crystal; symmetry; functional; calculated bandgap [eV]
MnPd2Sn; Fm-3m; OFR2; 0.00
SbB2N3; P63/m; DFT-LDA; 0.00